DFT-PBE predicts that the (010) SrAgGe surface in Pnma has a work function Φ of 3.2 eV.

DFT-r2SCAN gives the (100) BaPtHg surface in P4/nmm a work function Φ of 3.3 eV.

DFT-r2SCAN predicts that the (012) WNiP surface in Pnma (treated as non-magnetic) has a work function Φ of 4.6 eV.

DFT-r2SCAN gives the (101) L10 PdHg surface a work function Φ of 4.7 eV.

DFT-PBE predicts that the (110) La$_3$Pb surface in Pm$\bar{3}$m has a work function Φ of 2.8 eV.

DFT-r2SCAN gives the (111) surface of cubic Laves phase SrPd2 in Fd-3m a work function Φ of 2.5 eV.

DFT-PBE predicts that the (111) Pt$_3$Si surface in Pm$\bar{3}$m has a work function Φ of 5.3 eV.

r2SCAN+rVV10 predicts that the (100) Zr$_3$S$_4$ surface in I4/mmm has a work function Φ of 3.8 eV.

DFT-r2SCAN gives the (301) LaPdGe surface in Pnma a work function Φ of 2.8 eV.

DFT-r2SCAN predicts that the (001) surface of BaAl2Ge2 in Pnma has a work function Φ of 2.9 eV.

DFT-r2SCAN gives the (001) YCo$_2$B$_2$ surface in I4/mmm (alternative termination, non-spin-polarized) a work function Φ of 2.2 eV.

DFT-r2SCAN gives the (111) BaIr$_2$ surface in Fd$\bar{3}$m a work function Φ of 1.8 eV.